Simulation summary

bilayer van der Waals heterostructure of SnS₂ on GaSe in the antiparallel AbbA AcB configuration, sites lettered from the bottom, anions in capitals, strained to a common lattice by rev-vdW-DF2 (remark: not checked against measurements; sensitive to the choice of valence shells) → sliding energy relative to the AbbA BaC registry 74.16 meV per unit cell, interlayer distance between facing atomic planes 3.770 angstrom